[r2SCAN meta-GGA] a-InGaZnO4 (cooling rate 3 K/ps), O atom (bonded to 1 In and 2 Ga; to 2 In and 2 Ga without the defect; 3.25 Å from the defect) at an O vacancy (charge +2; the missing O was bonded to 1 In, 1 Ga and 2 Zn; nearest metals Zn at 1.8 Å, Zn at 1.8 Å, Ga at 2.7 Å, In at 3.0 Å and Zn at 3.0 Å) (remark: such values missed their lab check; a learned potential made the glass; includes a lasting rearrangement of the glass): oxygen-17 quadrupolar coupling C_Q = -4.58 MHz, quadrupole asymmetry parameter η = 0.84